We ran mBEEF on the (010) surface of TiMoAl2 (Imm2) (12.6 Å film) and found that its work function Φ is 4.38 eV.

When the (101) surface plane of Sc$_2$Sb (P4/nmm) (thickness t = 7.3 Å) is calculated with DFT (PBEsol), the work function Φ is 2.62 eV.

When a (100) film of CaAuZn$_3$ (~8 Å thick, outermost Au replaced by Ag) is calculated with DFT (r2SCAN), the work function Φ is 3.59 eV.

We ran DFT (r2SCAN) on the (110) surface plane of TiIrCuAl (F$\bar{4}$3m) (thickness t = 6.4 Å) and found that its work function Φ is 4.36 eV.

We ran rMS-RPBEl on the (10$\bar{1}$0) surface plane of Mg$_3$RuRh$_2$Sn$_3$ (P$\bar{6}$2m) (thickness t = 19.5 Å) and found that its work function Φ is 4.09 eV.

When the (110) surface of Hf2NiAg3 (P4mm) (9.7 Å film) is calculated with AM05, the work function Φ is 4.09 eV.

We ran DFT (PBEsol) on the (110) surface of ScBiSe (P4/nmm) (5.4 Å film) and found that its work function Φ is 3.56 eV.

When the (001) surface plane of Co$_5$Ga$_6$ (Immm) (thickness t = 12.0 Å) is calculated with hybrid DFT (HSE06), the work function Φ is 4.64 eV.